InIr₂Mg₄Si (P-6m2) was studied in r2SCAN, where its width of hyperbolic range equals 0.00 eV and its mean interband ε2 from 800 to 2500 nm equals 17.

AuGeTe₂ (Pmm2) was studied in r2SCAN+rVV10, where its width of hyperbolic range equals 0.00 eV and its mean interband ε2 from 800 to 2500 nm equals 54.

Within r2SCAN, BaSrAg4 (Immm) is found to have a width of hyperbolic range of 0.00 eV and a mean interband ε2 from 800 to 2500 nm of 22.

Pd₅Mg (Cmmm) was studied in r2SCAN, where its width of hyperbolic range equals 0.00 eV and its mean interband ε2 from 800 to 2500 nm equals 48.